First-principles data

DFT-HSE06 run on Cr2AsPS8 [Cm] (remark: doubtful: it includes the strain energy of another functional's geometry) finished: CrPS4–CrAsS4 mixing energy (C2/m endmembers as reference) = 2.121 meV per atom